First-principles data

Task: estimate the PBEsol result for AgInC4N4 (space group P-43m).
Answer: Poisson's ratio from the Hill-averaged bulk and shear moduli 0.466, longitudinal sound velocity vl (polycrystalline) 4.084 km s⁻¹, shear sound speed (polycrystalline) 1.033 km s⁻¹ and Debye characteristic temperature from elastic data 119.4 K

Q: What does optB88-vdW give for CdSrRb2Cl6 (space group #225)?
A: The Poisson's ratio from the Hill-averaged bulk and shear moduli is 0.328.